Compound; Space group; Method; Electron polaron level below the CBM [eV]; Electron self-trapping energy [eV]; Electron self-trapping energy at a metal or metalloid site [eV]
NaCaBiMoO6; P21, no. 4; r²SCAN; 1.47; 0.73; 0.73